Calculations on a shorted Al0.86Sc0.14N thin-film capacitor (wurtzite structure, (0001) orientation) with MoN(0001) electrodes terminated by nitrogen (8 cation planes thick, ordered alloy with zigzag chains of the rarer cation, NiAs-type MoN strained to fit the film, abrupt single-domain model, at the interface that the polarization points away from) with r²SCAN+rVV10 (remark: not checked against measurements; an electrode reconstructed) yield a surface density of contacts between the film's Sc and the electrode's N of 1.6 per nm², a min. contact length (film Sc to electrode N) of 2.14 angstrom, a ⟨d⟩ of Sc(film)–N(electrode) contacts of 2.14 angstrom, a surface density of contacts between the film's Sc and the electrode's Mo of 4.9 per nm², a min. contact length (film Sc to electrode Mo) of 3.40 angstrom and a ⟨d⟩ of Sc(film)–Mo(electrode) contacts of 3.68 angstrom.